formula & case & theory & remark & IR band intensity per simulation cell (electric field along the surface normal) [km/mol] \\
\hline
α-cristobalite SiO2(101) with 4.9 single silanols per nm² & band of the rock of CH3 bonded to Si (the higher in wavenumber of 2 such; 2 modes per cell) at the reacting site after the step O-H* + SiMe3(NEt2) → O-SiMe2(NEt2)* + CH4, 1.6 nm² cell & rev-vdW-DF2 & not checked against measurements; the product may have lower forms & 25 \\